DFT results

cubic RhSr2 in No. 225 by PBEsol (remark: without LO-TO splitting) → highest zone-center phonon 127 cm-1